compound; symmetry; case; functional; remark; principal ¹⁷O hyperfine value (smallest in size) [MHz]; principal ¹⁷O hyperfine value (middle in size) [MHz]; principal ¹⁷O hyperfine value (largest in size) [MHz]; core-polarization part of the isotropic ¹⁷O hyperfine coupling [MHz]
theta-alumina; -; Si substitutional on Al next to a Ga substitutional on Al, charge 0, spin 1/2, on the Al site with 4 O at a mean 1.77 Å and the Al site with 4 O at a mean 1.77 Å, about C1 symmetry, nucleus: O with 1 Si at 1.66 Å, 1 Al at 1.80 Å and 1 Ga at 1.95 Å, 1.66 Å from the atom with the most spin; HSE06 hybrid DFT; this charge is never the stable one; -190; -190; -252; 13.4
monoclinic hafnium oxide; P2_1/c; Ti substitutional on Hf next to a Ca substitutional on Hf, charge -1, spin 1/2, about C1 symmetry, nucleus: O with 3 Hf at 2.05 to 2.13 Å, 2.73 Å from the atom with the most spin; HSE06 hybrid DFT; this charge is never the stable one; -0.45; -0.58; -11.3; 2.79
beta-gallium oxide; -; Ca substitutional on Ga next to a Be substitutional on Ga, charge -1, spin 1/2, on the Ga site with 4 O at a mean 1.84 Å and the Ga site with 6 O at a mean 2.00 Å, about C1 symmetry, nucleus: O with 3 Ga at 1.84 to 1.95 Å, 2.76 Å from the atom with the most spin; HSE06 hybrid DFT; -; 0.41; 0.53; -10.2; 2.60
HfZrO4 (HZO); Pc; Ta substitutional on Hf next to a Mg substitutional on Hf, polar orthorhombic phase, Hf and Zr in alternate (001) planes, charge -2, spin 1/2, about C1 symmetry, nucleus: O with 1 Ta at 2.05 Å, 1 Zr at 2.13 Å and 1 Hf at 2.16 Å, 2.05 Å from the atom with the most spin; HSE06 hybrid DFT; -; -2.68; 6.82; 8.14; 0.76
m-zirconia; -; Ga substitutional on Zr next to a F substitutional on O, charge +1, spin 1/2, on the O site with 3 Zr at a mean 2.09 Å, about C1 symmetry, nucleus: O with 1 Ga at 2.12 Å and 2 Zr at 2.30 to 2.33 Å, with the most spin; HSE06 hybrid DFT; a lower, rearranged state exists; 79.9; 82.2; -310; 112
anatase TiO2; I41/amd; Co on Ti's site, charge +2, spin 3/2, about C1 symmetry, nucleus: O with 1 Co at 1.83 Å and 2 Ti at 2.16 to 2.32 Å, 1.83 Å from the atom with the most spin; HSE06 hybrid DFT; a lower, rearranged state exists; 21.4; 23.2; -107; 37.0
periclase (magnesium oxide); -; Pt substitutional on Mg, charge -1, spin 1/2, about D4h symmetry, nucleus: O with 5 Mg at 1.99 to 2.13 Å and 1 Pt at 2.25 Å, 2.25 Å from the atom with the most spin, mean of 4 alike; HSE06 hybrid DFT; -; -51.3; -51.3; -86.4; 8.64
rutile germanium dioxide; P4_2/mnm; interstitial H next to an As substitutional on Ge, charge +1, spin 1/2, about C1 symmetry, nucleus: O with 2 Ge at 1.86 to 1.93 Å and 1 As at 1.91 Å, 1.91 Å from the atom with the most spin; HSE06 hybrid DFT; this charge is never the stable one; -79.6; -80.0; -134; 13.6
zircon-type ZrSiO4; -; interstitial H next to a La substitutional on Zr, charge -1, spin 1/2, about C1 symmetry, nucleus: O with 1 Si at 1.61 Å and 2 Zr at 2.20 to 2.22 Å, 2.22 Å from the atom with the most spin; HSE06 hybrid DFT; this charge is never the stable one; 2.57; 7.47; 7.93; 0.53
tetragonal SrTiO3; I4/mcm; Tc on Ti's site, charge +2, spin 1/2, about C1 symmetry, nucleus: O with 1 Tc at 1.97 Å, 1 Ti at 1.98 Å and 2 Sr at 2.71 to 2.75 Å, 1.97 Å from the atom with the most spin; HSE06 hybrid DFT; some of the distortion may be the host's own; 6.36; 6.64; -21.2; 6.88
C (carbon); Fd-3m; O at a substitutional site next to B at a substitutional site, charge 0, spin 1/2, about Cs symmetry, nucleus: O with 2 C at 1.48 Å and 1 B at 1.58 Å, part of the defect, 2.1 Å from the atom with the most spin; HSE06 hybrid DFT; -; -152; -152; -192; 8.43
cubic yttrium oxide; -; interstitial H next to a Ca substitutional on Y, charge -1, spin 1/2, on the Y site with 6 O at a mean 2.28 Å, about C1 symmetry, nucleus: O with 4 Y at 2.25 to 2.32 Å, 2.76 Å from the atom with the most spin; HSE06 hybrid DFT; this charge is never the stable one; -2.46; -2.51; -15.0; 3.33